Computed values

diffusion of Cl within the plane of the Σ3 (111)/[1-10] symmetric tilt GB of FCC Cu by RPBE (remark: the same calculation in r2SCAN missed its lab check) -> activation enthalpy of diffusion in the [1-10] direction, including any defect formation enthalpy 1.17 eV, activation enthalpy of diffusion in the [11-2] direction, including any defect formation enthalpy 1.17 eV, activation energy difference relative to bulk diffusion, along the easiest direction -0.07 eV, difference between grain-boundary and bulk activation energies plus segregation energy (lowest-barrier direction) -0.06 eV
Sb migration along the Σ5 (310)[001] symmetric tilt grain boundary in fcc Rh by DFT-PBEsol (remark: the same calculation in r2SCAN missed its lab check) -> activation enthalpy of diffusion in the [1-30] direction, including any defect formation enthalpy 1.86 eV